single Na adatom on freestanding graphene with one C vacancy, lattice expanded 6% in both in-plane directions by r2SCAN+rVV10 (remark: not checked against measurements; the saddle is unconfirmed; assumes that the spin changes freely) -> cross-layer diffusion barrier starting at the landing site 3.06 eV
single Ga atom on suspended single-layer 1H-WS2 with one V_S in the top face by RPBE on r2SCAN+rVV10 geometries (remark: not checked against measurements) -> Ea for penetration of the sheet from above, from the landing site 6.00 eV, through-layer migration barrier for an atom landing on the lower face, relative to its landing site 5.54 eV
single Zn atom on freestanding pristine monolayer 1T-HfS2 by RPBE on r2SCAN+rVV10 geometries (remark: not checked against measurements; may not be converged) -> cross-layer diffusion barrier starting at the landing site 3.68 eV
one Pt atom on free-standing graphene with a Stone-Wales defect by RPBE on r2SCAN+rVV10 geometries (remark: not checked against measurements; assumes that the spin changes freely) -> cross-layer diffusion barrier starting at the landing site 4.14 eV
Pd (single atom) / free-standing pristine 1L InSe by rev-vdW-DF2 on r2SCAN+rVV10 geometries (remark: not checked against measurements; a trap on the path costs more to leave) -> cross-layer diffusion barrier starting at the landing site 0.32 eV
Mn adatom on a free-standing GaS monolayer containing a single top-layer S vacancy by rev-vdW-DF2 on r2SCAN+rVV10 geometries (remark: not checked against measurements; a trap on the path costs more to leave; from below, a trap on the path costs more to leave; leaving the opening costs more) -> Ea for penetration of the sheet from above, from the landing site 1.71 eV, through-layer migration barrier for an atom landing on the lower face, relative to its landing site 0.38 eV
single Ti atom on freestanding 1T-PtS2 monolayer with one S vacancy in the top S layer by rev-vdW-DF2 on r2SCAN+rVV10 geometries (remark: not checked against measurements; the top is a crossing of two electronic states; a trap on the path costs more to leave; from below, a trap on the path costs more to leave; assumes that the spin changes freely) -> Ea for penetration of the sheet from above, from the landing site 2.20 eV, through-layer migration barrier for an atom landing on the lower face, relative to its landing site 0.18 eV
one Au atom on suspended single-layer 1T-ZrS2 with a closest-spaced pair of V_S, one per face by r2SCAN+rVV10 (remark: not checked against measurements; the empty opening is metastable; leaving the opening costs more) -> cross-layer diffusion barrier starting at the landing site 1.27 eV
single Pb atom on suspended single-layer 1H-MoSe2 with one V_Se in the top face by HSE06+rVV10 on r2SCAN+rVV10 geometries (remark: not checked against measurements) -> Ea for penetration of the sheet from above, from the landing site 6.38 eV, through-layer migration barrier for an atom landing on the lower face, relative to its landing site 4.08 eV
Sc (single atom) / free-standing pristine 1L GaS by rev-vdW-DF2 on r2SCAN+rVV10 geometries (remark: not checked against measurements; a trap on the path costs more to leave; the highest hop lies on one face, not in the crossing) -> cross-layer diffusion barrier starting at the landing site 0.34 eV
one Li atom on free-standing graphene with a single C vacancy by HSE06+rVV10 on r2SCAN+rVV10 geometries (remark: not checked against measurements) -> cross-layer diffusion barrier starting at the landing site 2.92 eV
one Rh atom on suspended graphene with a V2 defect whose 4 dangling-bond atoms are exchanged alternately for N and O by RPBE on r2SCAN+rVV10 geometries (remark: not checked against measurements; a trap on the path costs more to leave; leaving the opening costs more; this method shows no barrier at that structure) -> cross-layer diffusion barrier starting at the landing site -0.06 eV
lone Na adatom on a suspended 1T-PtSe2 sheet, one layer thick, with a single Pt vacancy by r2SCAN+rVV10 (remark: not checked against measurements) -> Ea for penetration of the sheet from above, from the landing site 0.95 eV, through-layer migration barrier for an atom landing on the lower face, relative to its landing site 0.97 eV
single Rh atom on freestanding h-BN monolayer with a 21.8° tilt grain boundary of pentagon-heptagon (5-7) pairs containing B-B bonds by rev-vdW-DF2 on r2SCAN+rVV10 geometries (remark: not checked against measurements) -> Ea for penetration of the sheet from above, from the landing site 3.06 eV, through-layer migration barrier for an atom landing on the lower face, relative to its landing site 2.44 eV
one S atom on defective freestanding ML h-BN (single V_N), the relaxed defect's two sides differ, and one is called the upper by r2SCAN+rVV10 (remark: r2SCAN+rVV10 missed the one such barrier measured; only between two bound sites, not for getting free; leaving the opening costs more) -> barrier to pass through the sheet from where it lands (from above) 1.85 eV, barrier to pass through the sheet from where it lands (from below) 1.85 eV
one Pd atom on suspended single-layer 1T-TiS2 with a closest-spaced pair of V_S, one per face by rev-vdW-DF2 on r2SCAN+rVV10 geometries (remark: not checked against measurements; the empty opening is metastable; a trap on the path costs more to leave; assumes that the spin changes freely) -> cross-layer diffusion barrier starting at the landing site 0.35 eV
one Au atom on free-standing monolayer 1H-MoSe2 with a vacancy of one Mo and three of its Se neighbours (cut from the upper face) by RPBE on r2SCAN+rVV10 geometries (remark: not checked against measurements; a trap on the path costs more to leave; from below, a trap on the path costs more to leave; leaving the opening costs more) -> Ea for penetration of the sheet from above, from the landing site 0.22 eV, through-layer migration barrier for an atom landing on the lower face, relative to its landing site 0.07 eV
one Ni adatom on free-standing monolayer 1H-MoS2 with two S vacancies, one per face at the closest possible separation, under 6% biaxial tensile strain by RPBE on r2SCAN+rVV10 geometries (remark: not checked against measurements; the saddle is unconfirmed; a lower path may be missing; leaving the opening costs more) -> cross-layer diffusion barrier starting at the landing site 0.01 eV
one Ag atom on suspended single-layer 1H-WSe2 with one O substituting for Se on the upper side by RPBE on r2SCAN+rVV10 geometries (remark: not checked against measurements) -> Ea for penetration of the sheet from above, from the landing site 5.08 eV, through-layer migration barrier for an atom landing on the lower face, relative to its landing site 5.14 eV
single rhenium adatom on suspended monolayer MoS2 (1H polytype) without defects by r2SCAN+rVV10 (remark: not checked against measurements; the top is a crossing of two electronic states; a trap on the path costs more to leave; assumes that the spin changes freely) -> cross-layer diffusion barrier starting at the landing site 1.50 eV
single In atom on suspended single-layer 1H-MoSe2 with one V_Se in the top face by HSE06+rVV10 on r2SCAN+rVV10 geometries (remark: not checked against measurements) -> Ea for penetration of the sheet from above, from the landing site 5.08 eV, through-layer migration barrier for an atom landing on the lower face, relative to its landing site 4.38 eV
Ir adatom on a free-standing graphene monolayer with one missing C atom by rev-vdW-DF2 on r2SCAN+rVV10 geometries (remark: not checked against measurements; leaving the opening costs more) -> cross-layer diffusion barrier starting at the landing site 3.44 eV
single V atom on defective monolayer h-BN (free-standing, single N vacancy) by RPBE on r2SCAN+rVV10 geometries (remark: not checked against measurements; the top is a crossing of two electronic states; a trap on the path costs more to leave; from below, a trap on the path costs more to leave; assumes that the spin changes freely; leaving the opening costs more) -> Ea for penetration of the sheet from above, from the landing site 1.68 eV, through-layer migration barrier for an atom landing on the lower face, relative to its landing site 1.68 eV
single W atom on suspended single-layer 1H-WSe2 with one V_Se in the top face by rev-vdW-DF2 on r2SCAN+rVV10 geometries (remark: not checked against measurements; from below, a trap on the path costs more to leave; assumes that the spin changes freely) -> Ea for penetration of the sheet from above, from the landing site 3.90 eV, through-layer migration barrier for an atom landing on the lower face, relative to its landing site 0.19 eV